r²SCAN gives Na2AgAuF8 (Fmmm) an avg. distance from Au to its 4 NNs of 1.937 Å.

r²SCAN gives Ag3Au3TaNbS8 (C222) an avg. distance from Au to its 4 NNs of 2.506 Å.